First-principles data

Within PBEsol, the (100) surface of La-Ni-Cu compound La3NiCu3 in C2/m (10.0 Å thick) is found to have a surface energy per unit area of 1.19 J m-2. Within PBEsol, Li substituting for Sn in AuSnBi in P3m1 (1 in 9) (remark: doubtful: it relaxed to a cell whose proportions differ from the given one's by over 8%) is found to have a DOS near EF (about ±0.4 eV) of 0.502 states/eV per atom. Within BLYP, neutral interstitial oxygen (O_i) in Zr-Rh-Ga compound Zr4RhGa in I422 (24 atoms per supercell) is found to have a DOS near EF (about ±0.4 eV) of 1.049 states/eV per atom. the barium gallium germanide Ba2Ga3Ge in P6/mmm was studied in r²SCAN, where its volume equals 28.2 A^3/atom.